Simulation summary

SrY₂O₄ [Pnma], temperature: 700 | Boltzmann equation in r²SCAN | direction-averaged lattice contribution to the thermal conductivity at 700 K from Boltzmann transport theory at the r2SCAN level 2.05 W/(m·K) | lattice thermal conductivity along the least conductive direction at 700 K (BTE, r2SCAN) 1.52 W/(m·K) | κL,max/κL,min at 700 K (r2SCAN, BTE) 1.98 | average relative linewidth ⟨Γ/ω⟩ at 700 K from the r2SCAN phonon Boltzmann equation 6.84 % | off-diagonal fraction κOD/κL at 700 K (BTE, r2SCAN) 31.41 %